1. monoclinic Ba4SiGeS4Se4 (No. 6), uniaxial ε_[010] = +1.5%, ε⊥ = 0: r²SCAN (remark: without LO-TO splitting) top optical phonon 514 cm-1
2. FrK3Br4 (Cmmm): r2SCAN+D3(BJ)+SOC (remark: doubtful) hole mass (harmonic mean over directions) 1.311 m_e
3. orthorhombic Al3P2As (No. 21): PET-OMAD-S (machine-learned potential) energy of formation -0.52 eV/atom
4. BaSi2 (P4332), +1.5% uniaxial strain along [001], other dimensions held: HSE06 calculated band gap 0.35 eV; vs experimental value: unstrained BaSi2 (phase not stated): band gap = 1.3 eV (approximate value)
5. rhombohedral Pb3Ge2SeTe4 (No. 160): r²SCAN mean electron mass 0.13 m_e
6. cubic Mg4SSe3 (No. 221), uniaxial [001] strain of -1%: HSE06 calculated smallest direct gap 2.786 eV
7. monoclinic KRbLaYTe4 (No. 10): HISS calculated band gap 2.37 eV
8. hexagonal SnGe (No. 187), uniaxial [0001] strain of -3%: PET-OMat-S (machine-learned potential) volume 29.5 Å³/atom